Relaxed structures from a DFT study of Al(C2H5)3 adsorbed on Al-terminated RuAl(100) precovered with 1.9 PF3 per nm²

They can include metastable forms and reference structures, such as a clean host or a free molecule. Learned potentials proposed many of the starting structures, and made any amorphous part.

A slab (Al49C6F6H15P2Ru36), relaxed in rev-vdW-DF2 with the first 48 atoms held:
114
Lattice="10.7907 0 0 -4.1503 9.9606 0 0 0 30" pbc="T T F"
Al 0 0 6
Al 4.15 0.83 6
Al 8.3 1.66 6
Al 1.66 2.49 6
Al 5.81 3.32 6
Al -0.83 4.15 6
Al 3.32 4.98 6
Al 7.471 5.81 6
Al 0.83 6.64 6
Al 4.98 7.471 6
Al -1.66 8.3 6
Al 2.49 9.131 6
Ru 2.075 0.415 7.496
Ru 6.225 1.245 7.496
Ru -0.415 2.075 7.496
Ru 3.735 2.905 7.496
Ru 7.886 3.735 7.496
Ru 1.245 4.565 7.496
Ru 5.395 5.395 7.496
Ru -1.245 6.225 7.496
Ru 2.905 7.056 7.496
Ru 7.055 7.886 7.496
Ru 0.415 8.716 7.496
Ru 4.565 9.546 7.496
Al 0 0 8.993
Al 4.15 0.83 8.993
Al 8.3 1.66 8.993
Al 1.66 2.49 8.993
Al 5.81 3.32 8.993
Al -0.83 4.15 8.993
Al 3.32 4.98 8.993
Al 7.471 5.81 8.993
Al 0.83 6.64 8.993
Al 4.98 7.471 8.993
Al -1.66 8.3 8.993
Al 2.49 9.131 8.993
Ru 2.075 0.415 10.489
Ru 6.225 1.245 10.489
Ru -0.415 2.075 10.489
Ru 3.735 2.905 10.489
Ru 7.886 3.735 10.489
Ru 1.245 4.565 10.489
Ru 5.395 5.395 10.489
Ru -1.245 6.225 10.489
Ru 2.905 7.056 10.489
Ru 7.055 7.886 10.489
Ru 0.415 8.716 10.489
Ru 4.565 9.546 10.489
Al 0.033 0.026 11.976
Al 8.303 1.651 11.969
Al 1.7 2.478 12.047
Al 5.779 3.29 11.998
Al -0.807 4.15 11.972
Al 3.298 4.942 11.999
Al 7.458 5.809 11.957
Al 0.818 6.635 11.985
Al 4.984 7.457 11.954
Al -1.642 8.343 11.985
Al 2.465 9.14 11.972
Al 4.128 0.861 12.05
Ru 7.884 3.724 13.435
Ru 2.895 7.038 13.438
Ru -0.416 2.098 13.503
Ru 5.379 5.376 13.498
Ru -1.258 6.206 13.475
Ru 7.068 7.896 13.454
Ru 0.427 8.728 13.541
Ru 4.538 9.525 13.463
Ru 6.26 1.232 13.556
Ru 1.222 4.566 13.587
Ru 3.753 2.958 13.656
Ru 2.117 0.465 13.829
Al 6.554 9.941 14.734
Al 7.447 5.864 14.803
Al 5.046 7.474 14.785
Al -1.662 8.214 14.784
Al 8.334 1.575 14.891
Al 5.934 3.355 14.914
Al -0.951 4.147 14.898
Al 0.736 6.629 14.9
Al 2.525 9.011 14.893
Al 4.348 0.877 14.995
Al 1.586 2.615 15.034
Al 3.299 5.094 14.959
Al 2.318 0.573 16.497
F 7.502 5.725 16.633
F 4.903 7.389 16.614
F 8.369 1.609 16.661
F 0.766 6.636 16.665
P 3.014 7.036 16.73
P 7.915 3.816 16.764
H 4.909 1.929 17.047
H 0.265 2.589 17.037
C 4.298 1.022 17.218
C 1.339 2.388 17.221
H -2.201 8.006 17.21
H 6.263 9.338 17.299
H 1.69 4.527 17.447
H 1.995 9.835 17.401
C -2.363 9.004 17.672
H 0.554 8.896 17.822
H 3.085 3.549 17.926
C 1.985 3.588 17.934
C 1.006 9.896 17.882
H 3.602 1.417 17.99
H 1.227 1.579 17.98
C 6.961 9.099 18.126
F 7.958 3.909 18.395
F 3.105 6.992 18.364
H 6.594 8.161 18.567
H -1.694 8.986 18.551
H 5.346 0.162 18.942
H -3.967 9.897 18.873
H 1.663 3.661 18.985

A slab (Al49C6F6H15P2Ru36), relaxed in rev-vdW-DF2 with the first 48 atoms held:
114
Lattice="10.7907 0 0 -4.1503 9.9606 0 0 0 30" pbc="T T F"
Al 0 0 6
Al 4.15 0.83 6
Al 8.3 1.66 6
Al 1.66 2.49 6
Al 5.81 3.32 6
Al -0.83 4.15 6
Al 3.32 4.98 6
Al 7.471 5.81 6
Al 0.83 6.64 6
Al 4.98 7.471 6
Al -1.66 8.3 6
Al 2.49 9.131 6
Ru 2.075 0.415 7.496
Ru 6.225 1.245 7.496
Ru -0.415 2.075 7.496
Ru 3.735 2.905 7.496
Ru 7.886 3.735 7.496
Ru 1.245 4.565 7.496
Ru 5.395 5.395 7.496
Ru -1.245 6.225 7.496
Ru 2.905 7.056 7.496
Ru 7.055 7.886 7.496
Ru 0.415 8.716 7.496
Ru 4.565 9.546 7.496
Al 0 0 8.993
Al 4.15 0.83 8.993
Al 8.3 1.66 8.993
Al 1.66 2.49 8.993
Al 5.81 3.32 8.993
Al -0.83 4.15 8.993
Al 3.32 4.98 8.993
Al 7.471 5.81 8.993
Al 0.83 6.64 8.993
Al 4.98 7.471 8.993
Al -1.66 8.3 8.993
Al 2.49 9.131 8.993
Ru 2.075 0.415 10.489
Ru 6.225 1.245 10.489
Ru -0.415 2.075 10.489
Ru 3.735 2.905 10.489
Ru 7.886 3.735 10.489
Ru 1.245 4.565 10.489
Ru 5.395 5.395 10.489
Ru -1.245 6.225 10.489
Ru 2.905 7.056 10.489
Ru 7.055 7.886 10.489
Ru 0.415 8.716 10.489
Ru 4.565 9.546 10.489
Al 4.164 0.833 11.985
Al 8.291 1.665 11.983
Al 1.668 2.491 11.971
Al 5.789 3.35 12.011
Al -0.85 4.145 11.958
Al 3.36 4.981 11.993
Al 7.446 5.805 12.017
Al 0.843 6.636 11.967
Al 4.986 7.449 12.004
Al -1.669 8.305 11.964
Al 2.495 9.142 11.984
Al 6.638 9.943 11.984
Ru 2.078 0.434 13.489
Ru 6.238 1.251 13.524
Ru -0.42 2.055 13.478
Ru 7.861 3.725 13.533
Ru 1.232 4.551 13.483
Ru -1.213 6.233 13.482
Ru 2.885 7.074 13.505
Ru 7.052 7.889 13.533
Ru 0.436 8.696 13.499
Ru 4.552 9.576 13.524
Ru 3.727 2.882 13.555
Ru 5.439 5.406 13.8
Al -0.837 4.126 14.732
Al -1.641 8.33 14.744
Al 3.239 4.976 14.752
Al 4.929 7.573 14.833
Al 4.159 0.79 14.86
Al 1.622 2.469 14.876
Al 5.8 3.228 14.924
Al 7.666 5.853 14.945
Al 0.834 6.616 14.947
Al 6.64 9.955 14.915
Al 8.322 1.663 14.963
Al 2.477 9.154 14.952
Al 5.694 5.415 16.508
F 4.418 0.592 16.716
F 8.489 1.692 16.672
F 0.904 6.456 16.656
F 1.361 2.1 16.761
H 5.861 2.575 16.937
H -1.007 5.037 17.015
H 4.367 7.743 16.963
C 7.771 5.897 17.124
H -2.59 6.916 17.093
P 1.475 9.222 17.246
P 0.384 0.617 17.264
H 3.385 3.421 17.365
C 5.585 3.564 17.373
H 8.521 3.839 17.451
C 4.566 6.781 17.499
F -2.429 9.652 17.525
C -1.951 4.884 17.572
H 3.55 6.341 17.551
H 7.08 6.013 17.986
F 6.483 0.332 18.117
C 4.227 3.404 18.076
H 6.398 3.649 18.118
H 4.159 2.451 18.622
H -1.671 5.033 18.628
H 4.054 4.217 18.797
C 5.058 7.166 18.904
H 5.994 7.746 18.863
H 4.32 7.783 19.441
H 5.254 6.277 19.526

A slab (Al49C6F6H15P2Ru36), relaxed in rev-vdW-DF2 with the first 48 atoms held:
114
Lattice="10.7907 0 0 -4.1503 9.9606 0 0 0 30" pbc="T T F"
Al 0 0 6
Al 4.15 0.83 6
Al 8.3 1.66 6
Al 1.66 2.49 6
Al 5.81 3.32 6
Al -0.83 4.15 6
Al 3.32 4.98 6
Al 7.471 5.81 6
Al 0.83 6.64 6
Al 4.98 7.471 6
Al -1.66 8.3 6
Al 2.49 9.131 6
Ru 2.075 0.415 7.496
Ru 6.225 1.245 7.496
Ru -0.415 2.075 7.496
Ru 3.735 2.905 7.496
Ru 7.886 3.735 7.496
Ru 1.245 4.565 7.496
Ru 5.395 5.395 7.496
Ru -1.245 6.225 7.496
Ru 2.905 7.056 7.496
Ru 7.055 7.886 7.496
Ru 0.415 8.716 7.496
Ru 4.565 9.546 7.496
Al 0 0 8.993
Al 4.15 0.83 8.993
Al 8.3 1.66 8.993
Al 1.66 2.49 8.993
Al 5.81 3.32 8.993
Al -0.83 4.15 8.993
Al 3.32 4.98 8.993
Al 7.471 5.81 8.993
Al 0.83 6.64 8.993
Al 4.98 7.471 8.993
Al -1.66 8.3 8.993
Al 2.49 9.131 8.993
Ru 2.075 0.415 10.489
Ru 6.225 1.245 10.489
Ru -0.415 2.075 10.489
Ru 3.735 2.905 10.489
Ru 7.886 3.735 10.489
Ru 1.245 4.565 10.489
Ru 5.395 5.395 10.489
Ru -1.245 6.225 10.489
Ru 2.905 7.056 10.489
Ru 7.055 7.886 10.489
Ru 0.415 8.716 10.489
Ru 4.565 9.546 10.489
Al 4.159 0.809 11.969
Al 8.29 1.644 11.961
Al 1.651 2.506 11.961
Al 5.822 3.344 11.98
Al -0.813 4.148 11.963
Al 3.333 5.046 12.035
Al 7.442 5.811 11.976
Al 0.885 6.667 12.032
Al 4.937 7.447 12.044
Al -1.653 8.312 11.976
Al 2.49 9.08 12.032
Al 6.625 9.939 11.961
Ru 3.743 2.912 13.423
Ru -1.247 6.231 13.427
Ru 2.081 0.432 13.469
Ru 6.206 1.25 13.494
Ru -0.422 2.064 13.465
Ru 7.899 3.754 13.486
Ru 1.26 4.577 13.531
Ru 7.062 7.868 13.517
Ru 4.534 9.5 13.545
Ru 5.415 5.402 13.6
Ru 0.413 8.73 13.56
Ru 2.891 7.028 13.996
Al 0.003 0.006 14.733
Al 8.3 1.659 14.733
Al 1.596 2.467 14.828
Al -0.818 4.081 14.826
Al 4.105 0.926 14.876
Al 5.911 3.324 14.891
Al 7.584 5.822 14.904
Al -1.675 8.394 14.872
Al 3.365 4.778 14.968
Al 0.632 6.598 14.963
Al 2.427 9.276 14.987
Al 5.138 7.484 15.052
F 1.754 2.377 16.641
F -0.877 4.22 16.65
Al 3.034 7.322 16.615
P 3.724 2.712 16.743
F 5.852 3.174 16.666
F -1.629 8.325 16.651
H 1.42 9.841 16.743
P -1.258 6.158 16.752
H 7.046 8.848 17.068
C 5.215 7.649 17.213
C 2.199 9.207 17.226
H 5.549 9.829 17.205
H 5.827 6.736 17.351
C 6.05 8.903 17.534
H 7.731 0.904 17.62
H 1.705 5.337 17.671
H 1.513 8.562 17.815
C 2.532 5.986 18.015
H 3.402 5.308 18.109
H 4.511 7.545 18.068
C 7.129 0.166 18.175
F 3.724 2.51 18.362
F -1.208 6.124 18.384
H 6.236 9.016 18.615
H 6.444 0.737 18.82
H 3.664 9.571 18.83
C 2.188 6.553 19.402
H 1.257 7.14 19.386
H 2.983 7.207 19.797
H 2.041 5.748 20.139

A slab (Al49C6F6H15P2Ru36), relaxed in rev-vdW-DF2 with the first 48 atoms held:
114
Lattice="10.7907 0 0 -4.1503 9.9606 0 0 0 30" pbc="T T F"
Al 0 0 6
Al 4.15 0.83 6
Al 8.3 1.66 6
Al 1.66 2.49 6
Al 5.81 3.32 6
Al -0.83 4.15 6
Al 3.32 4.98 6
Al 7.471 5.81 6
Al 0.83 6.64 6
Al 4.98 7.471 6
Al -1.66 8.3 6
Al 2.49 9.131 6
Ru 2.075 0.415 7.496
Ru 6.225 1.245 7.496
Ru -0.415 2.075 7.496
Ru 3.735 2.905 7.496
Ru 7.886 3.735 7.496
Ru 1.245 4.565 7.496
Ru 5.395 5.395 7.496
Ru -1.245 6.225 7.496
Ru 2.905 7.056 7.496
Ru 7.055 7.886 7.496
Ru 0.415 8.716 7.496
Ru 4.565 9.546 7.496
Al 0 0 8.993
Al 4.15 0.83 8.993
Al 8.3 1.66 8.993
Al 1.66 2.49 8.993
Al 5.81 3.32 8.993
Al -0.83 4.15 8.993
Al 3.32 4.98 8.993
Al 7.471 5.81 8.993
Al 0.83 6.64 8.993
Al 4.98 7.471 8.993
Al -1.66 8.3 8.993
Al 2.49 9.131 8.993
Ru 2.075 0.415 10.489
Ru 6.225 1.245 10.489
Ru -0.415 2.075 10.489
Ru 3.735 2.905 10.489
Ru 7.886 3.735 10.489
Ru 1.245 4.565 10.489
Ru 5.395 5.395 10.489
Ru -1.245 6.225 10.489
Ru 2.905 7.056 10.489
Ru 7.055 7.886 10.489
Ru 0.415 8.716 10.489
Ru 4.565 9.546 10.489
Al 10.779 0.003 11.97
Al 4.151 0.823 11.964
Al 8.289 1.683 11.998
Al 1.649 2.504 11.97
Al 5.848 3.328 11.991
Al -0.86 4.143 12.007
Al 3.323 4.984 11.977
Al 7.488 5.8 12.016
Al 0.816 6.645 11.976
Al 4.984 7.463 11.985
Al -1.661 8.268 11.991
Al 2.507 9.136 11.983
Ru 2.069 0.406 13.441
Ru 6.186 1.224 13.513
Ru -0.403 2.074 13.524
Ru 3.733 2.888 13.476
Ru 1.244 4.58 13.51
Ru 5.402 5.405 13.512
Ru 2.9 7.065 13.489
Ru 7.03 7.916 13.544
Ru 0.432 8.734 13.509
Ru 4.591 9.519 13.523
Ru -1.231 6.203 13.561
Ru 7.886 3.761 13.766
Al 8.307 1.58 14.756
Al 1.682 2.537 14.842
Al 5.726 3.28 14.804
Al 3.334 4.943 14.831
Al 0.878 6.664 14.826
Al -1.62 8.257 14.845
Al 0.087 0.03 14.898
Al 4.052 0.811 14.921
Al -0.742 4.137 14.943
Al 7.435 5.944 14.915
Al 2.48 9.178 14.936
Al 4.907 7.458 14.95
F 1.843 2.527 16.625
Al 7.91 4.024 16.577
F 3.542 5.091 16.66
H 7.064 6.915 16.713
F -1.544 8.396 16.654
F 2.672 9.344 16.66
P 2.266 0.434 16.782
H 0.073 4.024 16.832
H 5.626 2.759 16.938
P 3.389 6.998 16.935
C 7.186 5.912 17.181
C -0.936 3.875 17.284
H 9.885 1.672 17.366
H 6.944 1.75 17.422
H 6.143 5.613 17.384
C 6.6 2.799 17.498
C -0.857 2.538 18.049
H -0.952 4.724 17.988
H -1.885 6.64 18.341
F 2.589 0.476 18.383
F 4.142 6.837 18.387
C 7.904 6.222 18.512
H 0.086 2.45 18.607
H 9.105 2.432 18.763
C 6.216 3.124 18.952
H 5.756 4.119 19.045
H 7.328 6.967 19.083
H 8.004 5.334 19.153
H 5.493 2.391 19.344
H 7.094 3.103 19.616

A slab (Al49C6F6H15P2Ru36), relaxed in rev-vdW-DF2 with the first 48 atoms held:
114
Lattice="10.7907 0 0 -4.1503 9.9606 0 0 0 30" pbc="T T F"
Al 0 0 6
Al 4.15 0.83 6
Al 8.3 1.66 6
Al 1.66 2.49 6
Al 5.81 3.32 6
Al -0.83 4.15 6
Al 3.32 4.98 6
Al 7.471 5.81 6
Al 0.83 6.64 6
Al 4.98 7.471 6
Al -1.66 8.3 6
Al 2.49 9.131 6
Ru 2.075 0.415 7.496
Ru 6.225 1.245 7.496
Ru -0.415 2.075 7.496
Ru 3.735 2.905 7.496
Ru 7.886 3.735 7.496
Ru 1.245 4.565 7.496
Ru 5.395 5.395 7.496
Ru -1.245 6.225 7.496
Ru 2.905 7.056 7.496
Ru 7.055 7.886 7.496
Ru 0.415 8.716 7.496
Ru 4.565 9.546 7.496
Al 0 0 8.993
Al 4.15 0.83 8.993
Al 8.3 1.66 8.993
Al 1.66 2.49 8.993
Al 5.81 3.32 8.993
Al -0.83 4.15 8.993
Al 3.32 4.98 8.993
Al 7.471 5.81 8.993
Al 0.83 6.64 8.993
Al 4.98 7.471 8.993
Al -1.66 8.3 8.993
Al 2.49 9.131 8.993
Ru 2.075 0.415 10.489
Ru 6.225 1.245 10.489
Ru -0.415 2.075 10.489
Ru 3.735 2.905 10.489
Ru 7.886 3.735 10.489
Ru 1.245 4.565 10.489
Ru 5.395 5.395 10.489
Ru -1.245 6.225 10.489
Ru 2.905 7.056 10.489
Ru 7.055 7.886 10.489
Ru 0.415 8.716 10.489
Ru 4.565 9.546 10.489
Al 10.77 0.012 11.989
Al 4.173 0.814 11.965
Al 8.285 1.674 12.037
Al 1.629 2.497 11.972
Al 5.853 3.322 11.988
Al -0.864 4.134 12.015
Al 3.32 4.964 11.956
Al 7.495 5.796 12.001
Al 0.816 6.648 11.97
Al 4.995 7.496 11.975
Al -1.672 8.268 11.985
Al 2.508 9.159 11.993
Ru 2.085 0.403 13.432
Ru 2.922 7.056 13.427
Ru 3.72 2.866 13.458
Ru 1.248 4.588 13.49
Ru 5.381 5.416 13.478
Ru -1.207 6.211 13.547
Ru 0.411 8.712 13.506
Ru 6.202 1.238 13.551
Ru -0.432 2.074 13.56
Ru 7.019 7.924 13.554
Ru 4.595 9.545 13.595
Ru 7.911 3.724 13.806
Al 1.66 2.539 14.823
Al 5.703 3.315 14.762
Al 3.326 4.904 14.812
Al 7.43 5.903 14.775
Al 0.126 0.05 14.933
Al 4.065 0.8 14.918
Al 0.953 6.665 14.883
Al 4.877 7.444 14.941
Al -1.633 8.233 14.858
Al 2.452 9.154 14.863
Al 8.305 1.551 15.01
Al -0.676 4.197 14.973
Al 8.106 3.679 16.504
F 1.783 2.472 16.619
F 3.343 5 16.624
P 2.167 0.414 16.737
P 2.935 6.979 16.744
F -1.645 8.379 16.664
F 2.422 9.015 16.66
H 7.245 0.968 17.093
H 0.241 3.887 17.052
C 8.113 1.635 17.21
C -0.784 4.258 17.234
H -0.105 6.344 17.241
H 5.75 4.373 17.329
H 5.307 9.874 17.305
H 6.79 5.762 17.367
C 6.775 4.679 17.624
C 9.278 0.858 17.846
H -0.567 1.421 17.84
C -0.708 5.66 17.858
H 7.708 2.299 18.008
H -1.077 3.538 18.028
H -1.689 6.139 17.971
F 2.223 0.434 18.37
F 2.958 6.948 18.379
H -0.226 5.627 18.848
H 9.06 0.581 18.89
C 6.918 4.528 19.148
H 6.769 3.483 19.466
H 7.91 4.84 19.507
H 6.169 5.13 19.686

A slab (Al49C6F6H15P2Ru36), relaxed in rev-vdW-DF2 with the first 48 atoms held:
114
Lattice="10.7907 0 0 -4.1503 9.9606 0 0 0 30" pbc="T T F"
Al 0 0 6
Al 4.15 0.83 6
Al 8.3 1.66 6
Al 1.66 2.49 6
Al 5.81 3.32 6
Al -0.83 4.15 6
Al 3.32 4.98 6
Al 7.471 5.81 6
Al 0.83 6.64 6
Al 4.98 7.471 6
Al -1.66 8.3 6
Al 2.49 9.131 6
Ru 2.075 0.415 7.496
Ru 6.225 1.245 7.496
Ru -0.415 2.075 7.496
Ru 3.735 2.905 7.496
Ru 7.886 3.735 7.496
Ru 1.245 4.565 7.496
Ru 5.395 5.395 7.496
Ru -1.245 6.225 7.496
Ru 2.905 7.056 7.496
Ru 7.055 7.886 7.496
Ru 0.415 8.716 7.496
Ru 4.565 9.546 7.496
Al 0 0 8.993
Al 4.15 0.83 8.993
Al 8.3 1.66 8.993
Al 1.66 2.49 8.993
Al 5.81 3.32 8.993
Al -0.83 4.15 8.993
Al 3.32 4.98 8.993
Al 7.471 5.81 8.993
Al 0.83 6.64 8.993
Al 4.98 7.471 8.993
Al -1.66 8.3 8.993
Al 2.49 9.131 8.993
Ru 2.075 0.415 10.489
Ru 6.225 1.245 10.489
Ru -0.415 2.075 10.489
Ru 3.735 2.905 10.489
Ru 7.886 3.735 10.489
Ru 1.245 4.565 10.489
Ru 5.395 5.395 10.489
Ru -1.245 6.225 10.489
Ru 2.905 7.056 10.489
Ru 7.055 7.886 10.489
Ru 0.415 8.716 10.489
Ru 4.565 9.546 10.489
Al 0.001 0.006 11.982
Al 4.147 0.809 11.997
Al 8.307 1.642 11.99
Al 1.665 2.477 11.982
Al 5.798 3.31 11.975
Al -0.851 4.144 11.976
Al 3.324 4.989 11.979
Al 7.487 5.81 11.965
Al 0.843 6.662 11.985
Al 4.97 7.474 11.985
Al -1.649 8.327 11.992
Al 2.482 9.136 12.003
Ru 1.229 4.563 13.445
Ru 6.229 1.247 13.526
Ru -0.409 2.087 13.53
Ru 3.725 2.91 13.534
Ru 7.863 3.712 13.512
Ru 5.41 5.397 13.484
Ru -1.213 6.232 13.51
Ru 2.906 7.079 13.545
Ru 7.052 7.888 13.51
Ru 4.56 9.518 13.545
Ru 2.068 0.454 13.582
Ru 0.436 8.683 13.599
Al 10.764 0.008 14.799
Al 4.168 0.842 14.817
Al 3.347 5.011 14.806
Al 7.497 5.808 14.757
Al -1.671 8.297 14.807
Al 8.301 1.648 14.876
Al 1.628 2.607 14.945
Al 5.809 3.328 14.866
Al -0.917 4.138 14.873
Al 5.005 7.416 14.937
Al 0.861 6.53 14.951
Al 2.496 9.131 14.987
H 5.204 4.254 16.515
F -0.884 4.115 16.647
F 3.159 5.029 16.631
F 8.081 1.398 16.733
F 5.161 7.069 16.725
P 1.246 4.596 16.761
H 8.258 6.059 16.795
H 6.794 3.639 17.185
P 3.441 9.62 17.194
H -1.561 8.224 17.284
H -3.308 8.628 17.282
C 5.788 4.025 17.436
C 7.892 6.513 17.755
C -2.544 7.997 17.77
H 4.748 2.116 17.851
F 6.384 0.207 18.138
Al 5.99 5.967 18.061
C 4.995 3.077 18.335
F 1.309 4.663 18.389
H -2.262 5.962 18.474
H 4.051 3.538 18.661
H -2.442 8.377 18.799
H 5.572 2.831 19.238
H 3.933 6.468 19.467
H 5.292 8.646 19.598
C 5.016 6.466 19.698
C 5.421 7.817 20.314
H 5.139 5.665 20.451
H 6.479 7.82 20.622
H 4.827 8.069 21.207

A slab (Al49C6F6H15P2Ru36), relaxed in rev-vdW-DF2 with the first 48 atoms held:
114
Lattice="10.7907 0 0 -4.1503 9.9606 0 0 0 32.5" pbc="T T F"
Al 0 0 6
Al 4.15 0.83 6
Al 8.3 1.66 6
Al 1.66 2.49 6
Al 5.81 3.32 6
Al -0.83 4.15 6
Al 3.32 4.98 6
Al 7.471 5.81 6
Al 0.83 6.64 6
Al 4.98 7.471 6
Al -1.66 8.3 6
Al 2.49 9.131 6
Ru 2.075 0.415 7.496
Ru 6.225 1.245 7.496
Ru -0.415 2.075 7.496
Ru 3.735 2.905 7.496
Ru 7.886 3.735 7.496
Ru 1.245 4.565 7.496
Ru 5.395 5.395 7.496
Ru -1.245 6.225 7.496
Ru 2.905 7.056 7.496
Ru 7.055 7.886 7.496
Ru 0.415 8.716 7.496
Ru 4.565 9.546 7.496
Al 0 0 8.993
Al 4.15 0.83 8.993
Al 8.3 1.66 8.993
Al 1.66 2.49 8.993
Al 5.81 3.32 8.993
Al -0.83 4.15 8.993
Al 3.32 4.98 8.993
Al 7.471 5.81 8.993
Al 0.83 6.64 8.993
Al 4.98 7.471 8.993
Al -1.66 8.3 8.993
Al 2.49 9.131 8.993
Ru 2.075 0.415 10.489
Ru 6.225 1.245 10.489
Ru -0.415 2.075 10.489
Ru 3.735 2.905 10.489
Ru 7.886 3.735 10.489
Ru 1.245 4.565 10.489
Ru 5.395 5.395 10.489
Ru -1.245 6.225 10.489
Ru 2.905 7.056 10.489
Ru 7.055 7.886 10.489
Ru 0.415 8.716 10.489
Ru 4.565 9.546 10.489
Al 4.162 0.815 11.979
Al 8.286 1.642 11.987
Al 1.653 2.503 11.977
Al 5.812 3.321 11.973
Al -0.831 4.149 11.973
Al 3.327 4.967 11.976
Al 7.486 5.828 11.988
Al 0.818 6.655 11.98
Al 4.993 7.484 11.988
Al -1.671 8.277 12.002
Al 2.501 9.155 12.002
Al 6.629 9.948 11.989
Ru 2.069 0.405 13.458
Ru -0.41 2.055 13.518
Ru 3.728 2.873 13.506
Ru 7.886 3.736 13.518
Ru 1.253 4.598 13.507
Ru 5.391 5.416 13.518
Ru 2.912 7.065 13.455
Ru 0.415 8.715 13.548
Ru 6.189 1.244 13.559
Ru -1.209 6.227 13.558
Ru 7.022 7.901 13.586
Ru 4.598 9.53 13.584
Al 8.302 1.654 14.79
Al 1.644 2.561 14.849
Al 5.786 3.328 14.783
Al -0.805 4.143 14.783
Al 7.469 5.816 14.791
Al 4.039 0.805 14.934
Al 3.337 4.911 14.85
Al 0.945 6.666 14.932
Al -1.641 8.238 14.912
Al 2.472 9.19 14.908
Al 0.102 0.024 14.974
Al 4.878 7.446 14.976
F 1.629 2.435 16.653
F 3.355 5.032 16.652
F -1.693 8.316 16.689
F 2.529 9.097 16.689
P 2.027 0.458 16.784
P 2.959 7.019 16.786
F 1.927 0.484 18.401
F 3.052 7.001 18.401
H 3.405 3.667 19.189
C 3.404 3.509 20.282
H 3.75 2.481 20.463
H 2.351 3.551 20.604
H 5.311 4.481 20.652
H 3.942 5.566 20.749
C 4.267 4.547 21.023
H 5.391 1.443 22.398
H 3.657 1.233 22.663
Al 4.36 4.439 23
C 4.612 1.423 23.176
H 4.969 6.853 23.544
H 4.817 0.547 23.814
H 3.291 6.547 23.899
C 4.572 2.734 23.976
C 4.304 6.12 24.037
H 5.503 2.839 24.568
H 3.78 2.682 24.748
C 4.632 6.032 25.537
H 5.658 5.673 25.707
H 4.541 7.005 26.045
H 3.962 5.331 26.059

A slab (Al49C6F6H15P2Ru36), relaxed in rev-vdW-DF2 with the first 48 atoms held:
114
Lattice="10.7907 0 0 -4.1503 9.9606 0 0 0 32.5" pbc="T T F"
Al 0 0 6
Al 4.15 0.83 6
Al 8.3 1.66 6
Al 1.66 2.49 6
Al 5.81 3.32 6
Al -0.83 4.15 6
Al 3.32 4.98 6
Al 7.471 5.81 6
Al 0.83 6.64 6
Al 4.98 7.471 6
Al -1.66 8.3 6
Al 2.49 9.131 6
Ru 2.075 0.415 7.496
Ru 6.225 1.245 7.496
Ru -0.415 2.075 7.496
Ru 3.735 2.905 7.496
Ru 7.886 3.735 7.496
Ru 1.245 4.565 7.496
Ru 5.395 5.395 7.496
Ru -1.245 6.225 7.496
Ru 2.905 7.056 7.496
Ru 7.055 7.886 7.496
Ru 0.415 8.716 7.496
Ru 4.565 9.546 7.496
Al 0 0 8.993
Al 4.15 0.83 8.993
Al 8.3 1.66 8.993
Al 1.66 2.49 8.993
Al 5.81 3.32 8.993
Al -0.83 4.15 8.993
Al 3.32 4.98 8.993
Al 7.471 5.81 8.993
Al 0.83 6.64 8.993
Al 4.98 7.471 8.993
Al -1.66 8.3 8.993
Al 2.49 9.131 8.993
Ru 2.075 0.415 10.489
Ru 6.225 1.245 10.489
Ru -0.415 2.075 10.489
Ru 3.735 2.905 10.489
Ru 7.886 3.735 10.489
Ru 1.245 4.565 10.489
Ru 5.395 5.395 10.489
Ru -1.245 6.225 10.489
Ru 2.905 7.056 10.489
Ru 7.055 7.886 10.489
Ru 0.415 8.716 10.489
Ru 4.565 9.546 10.489
Al 10.776 0.001 11.977
Al 4.168 0.849 12.001
Al 8.301 1.661 11.973
Al 1.668 2.506 11.987
Al 5.8 3.3 11.987
Al -0.82 4.171 11.987
Al 3.312 4.966 11.987
Al 7.47 5.81 11.973
Al 0.813 6.621 12.002
Al 4.995 7.469 11.977
Al -1.643 8.296 11.98
Al 2.472 9.135 11.98
Ru 2.08 0.425 13.455
Ru -0.395 2.078 13.517
Ru 7.885 3.735 13.518
Ru 5.375 5.393 13.516
Ru 2.9 7.046 13.455
Ru 7.081 7.906 13.509
Ru 4.539 9.526 13.509
Ru 6.238 1.212 13.559
Ru 3.707 2.931 13.583
Ru 1.273 4.539 13.582
Ru -1.257 6.26 13.561
Ru 0.414 8.714 13.55
Al 8.318 1.642 14.783
Al 5.803 3.322 14.791
Al -0.823 4.15 14.79
Al 7.452 5.83 14.783
Al 4.209 0.838 14.903
Al 0.769 6.63 14.912
Al 5.048 7.48 14.853
Al -1.681 8.417 14.933
Al 2.509 9.017 14.925
Al 6.569 9.949 14.857
Al 1.676 2.386 14.978
Al 3.304 5.083 14.98
F 0.026 0.062 16.653
F 4.092 0.866 16.688
F 0.873 6.585 16.69
F 4.944 7.39 16.656
P 2.03 0.469 16.785
P 2.969 6.979 16.797
F 1.983 0.585 18.399
F 3.041 6.823 18.407
H 2.322 3.572 19.725
C 2.546 3.753 20.79
H 3.031 4.741 20.848
H 3.296 3.002 21.086
H 0.551 4.431 21.323
H 0.799 2.696 21.533
C 1.28 3.68 21.673
H 2.466 6.959 22.641
H 0.703 6.853 22.658
H 2.959 1.04 23.231
C 1.588 6.948 23.307
H 1.256 0.799 23.629
Al 1.694 3.974 23.588
H 1.533 7.939 23.785
C 2.234 1.066 24.059
C 1.667 5.804 24.332
C 2.195 2.446 24.738
H 2.511 0.26 24.758
H 0.804 5.866 25.024
H 2.546 5.939 24.988
H 3.176 2.671 25.197
H 1.498 2.425 25.597
